Calculated properties

Within transition-state theory on optB88-vdW//r²SCAN+rVV10 (no better than guessing on published processes), the initial uptake of tetrakis(dimethylamido)hafnium with no inhibitor on clean (0001) surface of ruthenium in comparison with amorphous HfO₂ bearing 6.7 OH per square nanometer (partial pressure of the precursor: 10 Pa) (remark: r2SCAN+rVV10 missed its lab check on sticking probabilities; first steps on ideal surfaces, not a film's selectivity; one patch of a glass that a learned potential made; this approach missed its lab check on selectivity; uptake on Ru(0001) may be too high) is found to have a log10 of the uptake rate on Ru(0001) over that on HfO2 (150 °C) of 0.0, a log10 of the uptake rate on Ru(0001) over that on HfO2 (250 °C) of 0.0 and a log10 of the uptake rate on Ru(0001) over that on HfO2 (350 °C) of 0.0.